First-principles data

Crystal  Case  Theory  Remark  Result
*SiHCl → *SiCl + *H over Mo(321)  -  harmonic transition-state theory on r2SCAN+rVV10//rev-vdW-DF2  the same calculation in rev-vdW-DF2 missed its lab check on barriers  lg(k<sub>fwd</sub>/s⁻¹) at 200 °C 12.9; lg(k<sub>fwd</sub>/s⁻¹) at 300 °C 13.0; lg(k<sub>fwd</sub>/s⁻¹) at 400 °C 13.0; log10(k<sub>rev</sub>/s⁻¹) at 300 °C, per site at unit coverages 8.0
splitting of chemisorbed MoOCl into adsorbed MoCl and an oxygen adatom on Si-terminated Mo<sub>3</sub>Si(110)  -  harmonic transition-state theory on optB88-vdW//rev-vdW-DF2  the same calculation in rev-vdW-DF2 missed its lab check on barriers; no saddle was found on the path  lg(k<sub>fwd</sub>/s⁻¹) at 200 °C 4.3; lg(k<sub>fwd</sub>/s⁻¹) at 300 °C 5.9; lg(k<sub>fwd</sub>/s⁻¹) at 400 °C 7.1; log10(k<sub>rev</sub>/s⁻¹) at 300 °C, per site at unit coverages 8.4
the reaction vtms* → Si(CH3)3* + CH2CH* on Al-terminated θ-CuAl2(001)  vtms: vinyltrimethylsilane, SiC5H12  harmonic transition-state theory on optB88-vdW//rev-vdW-DF2  the same calculation in rev-vdW-DF2 missed its lab check on barriers  lg(k<sub>fwd</sub>/s⁻¹) at 200 °C -0.3; lg(k<sub>fwd</sub>/s⁻¹) at 300 °C 1.9; lg(k<sub>fwd</sub>/s⁻¹) at 400 °C 3.4; log10(k<sub>rev</sub>/s⁻¹) at 300 °C, per site at unit coverages 0.8; log10 of the reaction probability per incident gas molecule at 300 °C -2.7
reaction Ni(EtCp)* + H* → Ni* + EtCpH* on Ni(111)  EtCpH: 1-ethylcyclopentadiene  harmonic transition-state theory on r2SCAN+rVV10//rev-vdW-DF2  the same calculation in rev-vdW-DF2 missed its lab check on barriers; only an estimate, as no saddle converged  log10(k<sub>f</sub>/s⁻¹) at 200 °C, per site at unit coverages -1.7; log10(k<sub>f</sub>/s⁻¹) at 300 °C, per site at unit coverages 0.9; log10(k<sub>f</sub>/s⁻¹) at 400 °C, per site at unit coverages 2.7; log10(k<sub>rev</sub>/s⁻¹) at 300 °C, per site at unit coverages 10.4
SiCl<sub>2</sub>I* dissociation to SiCl<sub>2</sub>* + I* on Si-terminated IrSi(011) (cell axes ordered b < a < c)  -  harmonic transition-state theory on rev-vdW-DF2  this method missed its lab check on barriers  lg(k<sub>fwd</sub>/s⁻¹) at 200 °C 10.8; lg(k<sub>fwd</sub>/s⁻¹) at 300 °C 11.2; lg(k<sub>fwd</sub>/s⁻¹) at 400 °C 11.4; log10(k<sub>rev</sub>/s⁻¹) at 300 °C, per site at unit coverages 5.5
the reaction CH3C(CH)OH* → CH3C(C)OH* + H* on Ru(0001)  -  harmonic transition-state theory on optB88-vdW//rev-vdW-DF2  the same calculation in rev-vdW-DF2 missed its lab check on barriers  lg(k<sub>fwd</sub>/s⁻¹) at 200 °C 12.1; lg(k<sub>fwd</sub>/s⁻¹) at 300 °C 12.4; lg(k<sub>fwd</sub>/s⁻¹) at 400 °C 12.6; log10(k<sub>rev</sub>/s⁻¹) at 300 °C, per site at unit coverages 6.9
the reaction TiNF* → TiN* + F* on N/Ti-terminated TiN(100)  -  harmonic transition-state theory on r2SCAN+rVV10//rev-vdW-DF2  the same calculation in rev-vdW-DF2 missed its lab check on barriers  lg(k<sub>fwd</sub>/s⁻¹) at 200 °C -7.2; lg(k<sub>fwd</sub>/s⁻¹) at 300 °C -3.7; lg(k<sub>fwd</sub>/s⁻¹) at 400 °C -1.3; log10(k<sub>rev</sub>/s⁻¹) at 300 °C, per site at unit coverages 5.6
dissociation of H from adsorbed AlH<sub>3</sub>(N(CH<sub>3</sub>)<sub>3</sub>), leaving AlH<sub>2</sub>(N(CH<sub>3</sub>)<sub>3</sub>)* with H* also adsorbed, on the Al/Rh-terminated (110) facet of RhAl  -  harmonic transition-state theory on r2SCAN+rVV10//rev-vdW-DF2  the same calculation in rev-vdW-DF2 missed its lab check on barriers; it probably has a faster way to split  lg(k<sub>fwd</sub>/s⁻¹) at 200 °C 12.9; lg(k<sub>fwd</sub>/s⁻¹) at 300 °C 12.9; lg(k<sub>fwd</sub>/s⁻¹) at 400 °C 13.0; log10(k<sub>rev</sub>/s⁻¹) at 300 °C, per site at unit coverages 12.5; log10 of the reaction probability per incident gas molecule at 300 °C 0.0
the reaction MoI4* → MoI3* + I* on Mo/Si-terminated tetragonal MoSi2(110)  -  harmonic transition-state theory on RPBE//rev-vdW-DF2  the saddle has no imaginary mode on a rigid slab  lg(k<sub>fwd</sub>/s⁻¹) at 200 °C 7.7; lg(k<sub>fwd</sub>/s⁻¹) at 300 °C 8.7; lg(k<sub>fwd</sub>/s⁻¹) at 400 °C 9.3; log10(k<sub>rev</sub>/s⁻¹) at 300 °C, per site at unit coverages 9.4; log10 of the reaction probability per incident gas molecule at 300 °C 0.0
dissociation of adsorbed CH<sub>3</sub>CH<sub>2</sub>CH<sub>2</sub>CH<sub>2</sub> into CH<sub>3</sub>CH<sub>2</sub>CH<sub>2</sub>CH* and H* on Si-terminated t-WSi<sub>2</sub>(112) (tetragonal)  -  harmonic transition-state theory on optB88-vdW//rev-vdW-DF2  the same calculation in rev-vdW-DF2 missed its lab check on barriers; the barrier may be too low, as DFT didn't follow the whole path  lg(k<sub>fwd</sub>/s⁻¹) at 200 °C -3.2; lg(k<sub>fwd</sub>/s⁻¹) at 300 °C -0.4; lg(k<sub>fwd</sub>/s⁻¹) at 400 °C 1.6; log10(k<sub>rev</sub>/s⁻¹) at 300 °C, per site at unit coverages 2.8
the reaction CpH* → (Cp)* + H* on Si-terminated CoSi2(111)  -  harmonic transition-state theory on RPBE//rev-vdW-DF2  the reactant is unbound in this method, so this means little  lg(k<sub>fwd</sub>/s⁻¹) at 200 °C 8.8; lg(k<sub>fwd</sub>/s⁻¹) at 300 °C 9.9; lg(k<sub>fwd</sub>/s⁻¹) at 400 °C 10.6
N(CH<sub>3</sub>)<sub>2</sub>* -> CH<sub>3</sub>NCH<sub>2</sub>* + H* on RhSi(011) with the MnP structure, Si-terminated, in the b < a < c setting  -  harmonic transition-state theory on r2SCAN+rVV10//rev-vdW-DF2  the same calculation in rev-vdW-DF2 missed its lab check on barriers  lg(k<sub>fwd</sub>/s⁻¹) at 200 °C 4.3; lg(k<sub>fwd</sub>/s⁻¹) at 300 °C 5.7; lg(k<sub>fwd</sub>/s⁻¹) at 400 °C 6.7; log10(k<sub>rev</sub>/s⁻¹) at 300 °C, per site at unit coverages 9.9